Computed values

RbInBiH [P3m1] was studied in MACE-MPA-0 (machine-learned potential), where its shear modulus (Hill average) equals 9.52 GPa, its Young's modulus (Hill average) equals 24.62 GPa, its elastic constant C11 equals 40.29 GPa, its elastic constant C12 equals 17.92 GPa, its elastic constant C13 equals 13.30 GPa and its elastic constant C33 equals 21.10 GPa.
IrMn8 [I4/mmm] was studied in r²SCAN (remark: not the ground state; doubtful), where its shear modulus (Hill average) equals 154.4 GPa, its Young's modulus (Hill average) equals 398.5 GPa, its elastic constant C11 equals 561.6 GPa, its elastic constant C12 equals 138.4 GPa, its elastic constant C13 equals 250.0 GPa and its elastic constant C33 equals 450.8 GPa.
Within MACE-MPA-0 (machine-learned potential), Ti7In4 [R-3m] is found to have a shear modulus (Hill average) of 24.13 GPa, a Young's modulus (Hill average) of 65.69 GPa, an elastic constant C11 of 118.7 GPa, an elastic constant C12 of 64.97 GPa, an elastic constant C13 of 41.67 GPa and an elastic constant C33 of 179.0 GPa.
Within GGA-PBEsol, Ga3Al3P4Sb2 [P3m1] is found to have a shear modulus (Hill average) of 36.62 GPa, a Young's modulus (Hill average) of 93.27 GPa, an elastic constant C11 of 119.6 GPa, an elastic constant C12 of 46.85 GPa, an elastic constant C13 of 35.58 GPa and an elastic constant C33 of 143.4 GPa.